PET-OMAD-S (machine-learned potential) gives Nb2CrN3 (space group P-6m2) (at 4 GPa) a volume of 9.7 Å³ per atom. DFT (PBEsol) gives ZrTaNbVC₄ (space group R3m, no. 160) (+3% biaxial strain parallel to (0001)) a volume of 11.2 Å³ per atom.